First-principles data

At the SCAN level, WMoIrCu [Pmm2] (remark: doubtful: it includes the strain energy of another functional's geometry) shows an E_form of -0.05 eV per atom.